Calculated properties

According to LDA (VWN), NbSnS4 [P2/m] (remark: doubtful: it includes the strain energy of another functional's geometry) has an excess enthalpy over a mechanical mixture of P-3m1 SnS2 and P-3m1 NbS2 of 79.86 meV per atom.